Formula, Theory, Remark, Result
RuGa/AlGaN2 (0001) metal-semiconductor junction, r2SCAN with HSE06 band edges, this method failed its lab check, n-type barrier height 1.86 eV; p-type barrier height 2.33 eV
NdTe (100)/cubic CdSe (110), r2SCAN+rVV10 with HSE06 band edges, this method failed a lab check: a barrier's change between two metals on one substrate; 4f levels left out, n-type barrier height -0.41 eV; p-type barrier height 1.80 eV
AuSn/Ga2AsP (110) metal-semiconductor junction, r2SCAN with HSE06 band edges, this method failed its lab check, n-type barrier height 1.23 eV; p-type barrier height 0.57 eV
Ca/6H-SiC (000-1) metal-semiconductor junction, r2SCAN with HSE06 band edges, this method failed its lab check, n-type barrier height 2.33 eV; p-type barrier height 0.58 eV
amorphous Ti0.7Nd0.3O1.85 on GaN, r2SCAN with hybrid band edges, a learned potential made the glass; this method failed a lab check: barrier for electrons; 4f levels left out, electron barrier height 0.89 eV
LaBi (100)/NaF (100), r2SCAN+rVV10 with HSE06 band edges, this method failed a lab check: a barrier's change between two metals on one substrate, n-type barrier height 2.32 eV; p-type barrier height 6.51 eV
Pd2B/β-Ga2O3 (001) metal-semiconductor junction, r2SCAN with HSE06 band edges, this method failed its lab check, n-type barrier height 0.51 eV; p-type barrier height 3.68 eV
LiPb (11-20)/rhombohedral InSe (0001), r2SCAN+rVV10 with HSE06 band edges, this method failed a lab check: a barrier's change between two metals on one substrate, n-type barrier height -0.33 eV; p-type barrier height 1.46 eV
YPt3 (110)/AlGaAs2 (100) [zincblende (110)], r2SCAN+rVV10 with HSE06 band edges, this method failed a lab check: a barrier's change between two metals on one substrate, n-type barrier height 0.94 eV; p-type barrier height 0.81 eV
Ni3Sn4/AlGaN2 (0001) metal-semiconductor junction, r2SCAN with HSE06 band edges, this method failed its lab check, n-type barrier height 1.35 eV; p-type barrier height 2.83 eV
PtSe2 (0001)/AlSb (110), r2SCAN+rVV10 with HSE06 band edges, this method failed a lab check: a barrier's change between two metals on one substrate, n-type barrier height 1.05 eV; p-type barrier height 0.50 eV
fcc Co (100)/CuAlSe2 (103), r2SCAN+rVV10 with HSE06 band edges, this method failed a lab check: a barrier's change between two metals on one substrate, n-type barrier height 1.08 eV; p-type barrier height 1.23 eV